Simulation summary

formula & symmetry & theory & bulk elastic modulus [GPa] \\
\hline
Tl2PtBr2Cl2 & Pmm2 & r2SCAN+rVV10 & 19 \\
Sc4Rh2AgIn & R-3m & r²SCAN & 112 \\
Zn2SnGeN4 & Pmn21 & r²SCAN & 169 \\
Y3Bi5O12 & I-43m & r²SCAN & 70 \\
Mn3Rh4Zn & Pmmm & r²SCAN & 182 \\
LaRu3B2 & P6/mmm & r²SCAN & 222 \\
Co4PdGa5 & P4/mmm & r²SCAN & 178 \\
Ni2RhBi4 & C2/m & r²SCAN & 82 \\